Formula; Symmetry; Theory; Result
Mn4AsCl5; P31m; r²SCAN+U; "ρ 2.71 g/cm3; energy relative to the most stable decomposition products 31 meV atom⁻¹"
Cs2SiAs2; Ibam; HSEsol; calculated band gap 1.75 eV
KLiZrF6; Cmcm; r2SCAN; net spin moment 0.00 μ_B/atom
Si2O(BO3)2; P-3; r2SCAN; average volume per atom 12.6 Å^3/atom